Simulation summary

[HISS] an O vacancy near the interface of orthorhombic Hf0.5Zr0.5O2(100) on amorphous Al2O3, 2.8 Å into the orthorhombic Hf0.5Zr0.5O2 from interface 2, at a site bonded to 2 Hf + 2 Zr (remark: one site in one model; the same calculation in HSE06 missed its lab check): transition level above valence band of orthorhombic Hf0.5Zr0.5O2 (+2/+1) = 4.44 eV, transition level above valence band of orthorhombic Hf0.5Zr0.5O2 (+1/0) = 4.58 eV, transition level above valence band of orthorhombic Hf0.5Zr0.5O2 (0/-1) = 5.92 eV, transition level above valence band of orthorhombic Hf0.5Zr0.5O2 (-1/-2) = 6.25 eV
[TASK] H-decorated V_O near the interface between the (100) face of orthorhombic Hf0.5Zr0.5O2 and amorphous SiO2, within orthorhombic-phase Hf0.5Zr0.5O2 at a distance of 3.0 Å from interface 1 (remark: one site in one model; the passivant doesn't stay bonded at the defect; a nearby site is lower; a lower state of another sort isn't counted; its depth differs with its charge; the same calculation in HSE06 missed its lab check): transition level above valence band of orthorhombic Hf0.5Zr0.5O2 (+3/+1) = 2.30 eV